Calculated properties

compound	space group	case	functional	remark	result
α-cristobalite SiO2(101) with 4.9 single silanols per nm²	-	etch step (*O)SnF3 + HF(g) → *OH + SnF4(g) (HF breaking the last Sn-O back bond; once the site has reacted with 2 HF; Sn in place of the reacting Si atom; the site also has a dative bond to *OH), 1.63 nm² cell	HSE06-D3(BJ)//r2SCAN+rVV10 with a ωB97M-V cluster correction	not checked against measurements	E_ads of the reactant (negative if bound) -0.60 eV; E_rxn (non-interacting products minus non-interacting reactants) 1.16 eV; reaction energy from separated reactants to adsorbed products -0.02 eV; E_des of the gaseous product 1.18 eV
aluminum nitride	-	H_i–Y_Al complex, charge -1	r2SCAN	such values missed their lab check	ΔEB(N 1s) w.r.t. perfect bulk (initial-state approx., 1 atom, 4.1 Å from defect center) -0.64 eV
bare Ru(0001)	-	F atom (bonded to S, and to Ru of the surface; one of 2 alike) of intact adsorbed SF4, coverage 0.99 per nm²	RPBE ΔSCF on r2SCAN+rVV10 geometries	not checked against measurements; at best metastable, as a reacted form is lower	ΔEB(F 1s) + Φ(adsorbate-free surface), relative to gaseous SF4 F bonded to S at 1.66 Å -3.99 eV
Pd_6 on bare CoSi2(111) terminated by a Si-Co-Si trilayer	-	lowest form found, unreacted with the surface	r2SCAN+rVV10	this method missed its lab check; a larger cell may hold a lower, longer shape; the flat form isn't level	−E_form per atom of the adsorbed cluster, relative to isolated adatoms (positive = stable) -0.47 eV; energy to remove one atom from the cluster as an isolated adatom -0.73 eV; energy released per atom on forming the adsorbed cluster from free gas-phase atoms (positive if exothermic) 4.96 eV; E_frag (3 + 3 atoms, fragments adsorbed) 1.04 eV
otherwise H-passivated (110) surface of Si	-	band of the rock of CH3 bonded to Ge (2 modes per cell) at the reacting site before the step CH3* + H* → CH4(g) (at two bonded surface atoms (Ge-CH3 and Ge-H)), 1.3 nm² cell	r2SCAN+rVV10	-	lowest harmonic frequency in the band 775 1/cm; harmonic vibrational frequency of the band's highest mode 797 1/cm
monoclinic hafnium dioxide	-	V_O–Ti_Hf complex, on the O site with 3 Hf neighbours at a mean 2.08 Å, net spin 2 μB at charge 0 and 1 μB at charge -1, in a metastable form at charge -1	DD-r2SCAN	the host also self-traps holes; such values missed their lab check	photoluminescence linewidth at 0 K for recombination of a valence-band hole with the defect in charge state -1 0.49 eV
reactant complex (RC) for the abstraction Al(C2H5)3(g) + CF3(g) → Al(C2H4)(C2H5)2(g) + CHF3(g)	-	doublet	PW6B95-D3(BJ)//ωB97X-D3(BJ)	not checked against measurements	H_rel (298 K, separated reactants as zero) -9.4 kJ mol⁻¹
clean Ir(111)	-	N atom (in a molecule with no bond to the surface; bonded to H and 2 Si) of intact adsorbed SiMe3(NHSiMe3), coverage 0.98 per nm²	RPBE ΔSCF on r2SCAN+rVV10 geometries	its lab check passed, but had no case like this; at best metastable, as a reacted form is lower	N 1s core-level binding energy relative to EF (calibrated against one experimental peak) 396.77 eV
O vacancy near the nitrided SiO2/Si(001) interface	-	0.9 Å into the Si from interface 1, at a site bonded to 2 Si	HISS	one site in one model; one charge is only metastable; the same calculation in HSE06 missed its lab check	energy of the 0/-1 charge transition level above the valence-band maximum of silicon 3.30 eV; energy of the 0/-2 charge transition level above the valence-band maximum of silicon 2.60 eV; energy of the -1/-2 charge transition level above the valence-band maximum of silicon 1.90 eV
melt-quenched amorphous InGaZnO4 (quench rate 3 K/ps)	-	Ga atom (bonded to 4 O; 3.74 Å from the defect) at an O vacancy (charge 0; the missing O was bonded to 1 In, 1 Ga and 1 Zn; nearest metals Ga at 1.6 Å, Zn at 1.6 Å, In at 1.9 Å, Ga at 3.5 Å and Ga at 3.6 Å)	HSE06 on r2SCAN geometries	such values missed their lab check; a learned potential made the glass	C_Q(⁷¹Ga) -26.6 MHz
titanium disilicide	Fddd	I_i migration, at rest I takes a site of Si and pushes that atom out, with a the shortest axis and c the longest	PBEsol on rescaled r2SCAN geometries	not checked against measurements; the small cell strains the interstitial, raising its energy; the small cell strains the saddle, raising its energy; one hop wasn't confirmed by a DFT saddle, so a barrier may be higher; by separate channels that join only at a higher energy	energy barrier to diffusion parallel to the (010) plane uncorrected for zero-point vibrations 2.94 eV; diffusion barrier in the (010) plane with r2SCAN zero-point correction 2.93 eV
Hf–O bond cleavage in the hafnium silicate cluster model Hf(OSiH3)2(OH)–OSiH3 by HF with H3O⁺ in aqueous solution	-	3 further explicit waters, etchant at 1 mol/L, its parts already together, a second alternative to the lowest path found, a path on which the metal first binds the new group	LC-ωPBE-D3(BJ)/SMD//B3LYP-D4	this method missed its lab check; the metal has fewer neighbors than in many solids, so may react far more easily than its film; the metal may hold too few waters; ωB97M-V's barriers on metals are below measured ones; forms with a further bridge, which can be much lower, were left out	Gibbs energy of activation at 25 °C taken as the largest increase from the reactants or any preceding minimum 38.3 kJ mol⁻¹